Simulation summary

An O atom (neighbours In at 2.07 Å (which has 5 O), In at 2.08 Å (5 O), In at 2.11 Å (5 O); 2.34 Å from the defect) at interstitial H (charge -1; as H on metal; nearest metals In at 1.8 Å, In at 2.1 Å, In at 2.3 Å, In at 2.8 Å and In at 3.5 Å) in amorphous InGaO_x (In/Ga = 3/1) was studied in HSE06 on r²SCAN geometries (remark: such values missed their lab check; a learned potential made the glass; usually not the lowest form at this charge), where its oxygen-17 quadrupolar coupling C_Q equals 6.39 MHz and its η_Q equals 0.37.
Within HSE06 on r²SCAN geometries, an O atom (bonded to 1 In and 3 Zn; 3.59 Å from the defect) at an O vacancy holding one H (charge +1; as H on metal; the missing O was bonded to 4 Zn; nearest metals Zn at 1.9 Å, Zn at 2.0 Å, Zn at 2.1 Å, Zn at 3.1 Å and Zn at 3.1 Å) in amorphous InZnO_x (In/Zn = 1/5) (remark: such values missed their lab check; a learned potential made the glass; the sign means little, as η is near 1) is found to have an oxygen-17 quadrupolar coupling C_Q of -2.09 MHz.
Within r2SCAN, an O atom (bonded to 1 In and 2 Ga; 3.17 Å from the defect) at an O vacancy holding two H (charge +2; as one H on metal and a hydroxyl; the missing O was bonded to 1 In, 1 Ga and 1 Zn; nearest metals Zn at 1.9 Å, Ga at 2.1 Å, In at 2.9 Å, Ga at 3.3 Å and Ga at 3.3 Å) in amorphous mixed oxide of indium, gallium and zinc in the atomic proportions 1:2:1 (remark: such values missed their lab check; a learned potential made the glass) is found to have an oxygen-17 quadrupolar coupling C_Q of 6.77 MHz and a η_Q of 0.18.
Within LAK on r²SCAN geometries, an O atom (bonded to 1 In, 1 Ga and 1 Zn; 2.79 Å from the defect) at an O vacancy (charge +2; the missing O was bonded to 2 In and 1 Ga; nearest metals Ga at 2.0 Å, In at 2.4 Å, In at 2.4 Å, Zn at 3.1 Å and Ga at 3.3 Å) in amorphous In-Ga-Zn oxide (In:Ga:Zn = 2:1:2) (remark: such values missed their lab check; a learned potential made the glass) is found to have an oxygen-17 quadrupolar coupling C_Q of 4.93 MHz.
Within HSE06 on r²SCAN geometries, an O atom (bonded to 3 Ga; 2.88 Å from the defect) at an O vacancy (charge +2; the missing O was bonded to 3 Ga; nearest metals Ga at 1.4 Å, Ga at 2.2 Å, Ga at 2.4 Å, Ga at 3.4 Å and Ga at 3.5 Å) in amorphous InGaO_x (In/Ga = 1/5) (remark: such values missed their lab check; a learned potential made the glass; the structure isn't a minimum in HSE06; includes a lasting rearrangement of the glass) is found to have an oxygen-17 quadrupolar coupling C_Q of 4.34 MHz.
An O atom (bonded to 1 In and 2 Ga; 2.83 Å from the defect) at an O vacancy (charge +2; the missing O was bonded to 2 In and 1 Ga; nearest metals Ga at 2.2 Å, In at 2.5 Å, Ga at 2.5 Å, In at 2.9 Å and In at 3.5 Å) in amorphous In-Ga oxide (In:Ga = 1:2) was studied in r2SCAN (remark: such values missed their lab check; a learned potential made the glass; the sign means little, as η is near 1), where its oxygen-17 quadrupolar coupling C_Q equals -4.45 MHz and its η_Q equals 0.90.
Within HSE06 on r²SCAN geometries, an O atom (bonded to 2 Ga and 1 Zn at 1.85 to 2.00 Å) in amorphous mixed oxide of indium, gallium and zinc in the atomic proportions 1:3:2 (defect-free quenched configuration #8) (remark: such values missed their lab check; a learned potential made the glass) is found to have an oxygen-17 quadrupolar coupling C_Q of 5.20 MHz.
Within LAK on r²SCAN geometries, an O atom (bonded to 3 In; 3.19 Å from the defect) at an O vacancy with one H 4.0 Å away (charge -1; as H on metal; the missing O was bonded to 2 In and 1 Ga; the metals nearest to the vacant site are Zn at 1.7 Å, In at 2.0 Å, In at 2.5 Å, Zn at 3.0 Å and Ga at 3.5 Å) in a-InGaZnO₄ obtained at a quenching rate of 270 K ps⁻¹ (remark: such values missed their lab check; a learned potential made the glass; it may ionize in a larger cell; metals trap two of the electrons, and in HSE06 such forms are almost never as stable as charge +1) is found to have an oxygen-17 quadrupolar coupling C_Q of 3.35 MHz.
Within HSE06 on r²SCAN geometries, an O atom (bonded to 1 In and 2 Ga; 2.67 Å from the defect) at an O vacancy holding one H (charge -1; as H on metal; the missing O was bonded to 3 Ga; nearest metals Ga at 1.6 Å, Ga at 1.7 Å, Ga at 2.1 Å, Ga at 3.4 Å and Ga at 3.5 Å) in amorphous mixed oxide of indium, gallium and zinc in the atomic proportions 1:4:1 (remark: such values missed their lab check; a learned potential made the glass; metals trap two of the electrons, and in HSE06 such forms are almost never as stable as charge +1) is found to have an oxygen-17 quadrupolar coupling C_Q of 4.92 MHz.
Within r2SCAN, an O atom (bonded to 1 In and 3 Zn; 2.53 Å from the defect) at interstitial H (charge -1; as H on metal; nearest metals Zn at 1.6 Å, Zn at 1.8 Å, Zn at 2.5 Å, In at 2.9 Å and Zn at 3.3 Å) in amorphous InZnO_x (In/Zn = 1/2) (remark: such values missed their lab check; a learned potential made the glass; usually not the lowest form at this charge) is found to have an oxygen-17 quadrupolar coupling C_Q of -1.82 MHz and a η_Q of 0.35.
Within LAK on r²SCAN geometries, an O atom (bonded to 2 In and 2 Zn; 3.97 Å from the defect) at interstitial H (charge -1; as a hydroxyl; nearest metals Zn at 2.5 Å, Zn at 2.7 Å, Zn at 2.8 Å, Zn at 2.8 Å and Ga at 3.0 Å) in amorphous mixed oxide of indium, gallium and zinc in the atomic proportions 1:1:4 (remark: such values missed their lab check; a learned potential made the glass; metals trap two of the electrons, and in HSE06 such forms are almost never as stable as charge +1; the sign means little, as η is near 1) is found to have an oxygen-17 quadrupolar coupling C_Q of 3.13 MHz.
An O atom (bonded to 2 In and 2 Zn; 2.38 Å from the defect) at interstitial H (charge -1; as H on metal; nearest metals Zn at 1.7 Å, Zn at 1.8 Å, Zn at 2.4 Å, Zn at 3.0 Å and Zn at 3.3 Å) in amorphous In-Zn oxide (In:Zn = 1:3) was studied in LAK on r²SCAN geometries (remark: such values missed their lab check; a learned potential made the glass; it may ionize in a larger cell; usually not the lowest form at this charge), where its oxygen-17 quadrupolar coupling C_Q equals 3.15 MHz.
An O atom (bonded to 3 In and 1 Zn; to 2 In and 2 Zn without the defect; 2.19 Å from the defect) at an O vacancy (charge +2; the missing O was bonded to 2 In and 2 Zn; nearest metals Zn at 2.0 Å, In at 2.2 Å, Zn at 2.3 Å, In at 2.4 Å and In at 3.6 Å) in amorphous InZnO_x (In/Zn = 2/1) was studied in r2SCAN (remark: such values missed their lab check; a learned potential made the glass; includes a lasting rearrangement of the glass), where its oxygen-17 quadrupolar coupling C_Q equals -3.17 MHz and its η_Q equals 0.88.
Within LAK on r²SCAN geometries, an O atom (bonded to 1 In, 1 Ga and 1 Zn; 3.79 Å from the defect) at interstitial H (charge -1; as H on metal; nearest metals Zn at 1.7 Å, Zn at 1.7 Å, Zn at 3.1 Å, Zn at 3.1 Å and Zn at 3.3 Å) in amorphous mixed oxide of indium, gallium and zinc in the atomic proportions 1:3:6 (remark: such values missed their lab check; a learned potential made the glass; usually not the lowest form at this charge) is found to have an oxygen-17 quadrupolar coupling C_Q of 4.94 MHz.
Within LAK on r²SCAN geometries, an O atom (bonded to 3 Ga; to 3 Ga and 1 Zn without the defect; 2.47 Å from the defect) at an O vacancy holding one H (charge -1; as H on metal; the missing O was bonded to 3 In and 1 Ga; nearest metals Ga at 2.0 Å, In at 2.3 Å, In at 2.3 Å, In at 2.4 Å and Ga at 2.8 Å) in amorphous In-Ga-Zn oxide (In:Ga:Zn = 2:3:1) (remark: such values missed their lab check; a learned potential made the glass; it may ionize in a larger cell; metals trap two of the electrons, and in HSE06 such forms are almost never as stable as charge +1; includes a lasting rearrangement of the glass) is found to have an oxygen-17 quadrupolar coupling C_Q of 4.19 MHz.
Within HSE06 on r²SCAN geometries, an O atom (bonded to 3 Ga; 3.89 Å from the defect) at interstitial H (charge -1; as a hydroxyl; nearest metals Ga at 2.4 Å, Ga at 2.6 Å, Ga at 2.7 Å, Zn at 3.0 Å and Ga at 3.2 Å) in amorphous GaZnO_x (Ga/Zn = 5/1) (remark: such values missed their lab check; a learned potential made the glass; metals trap two of the electrons) is found to have an oxygen-17 quadrupolar coupling C_Q of 5.05 MHz.